Simulation summary

[PBEsol] Zn3HgS4 (P-43m, #215): energy of mixing from HgS and ZnS in the F-43m structure = 16.88 meV/atom